Simulation summary

Calculations on a surface Ta atom (bonded to 5 N, and to N of the adsorbate; 0.6 Å below the adsorbate-free surface's top heavy atom) beside intact adsorbed NMe3 on bare cubic TaN(100), distorted (coverage 0.65 per nm²) with PBEsol ΔSCF on r²SCAN+rVV10 geometries (remark: its lab check passed, but had no case like this; the thin slab distorts; the surface is metastable, as it has a lower form; the slab is probably too thin, so it may be 0.4 eV off) yield a ΔBE(Ta 4f7/2) vs. the substrate peak of -0.13 eV.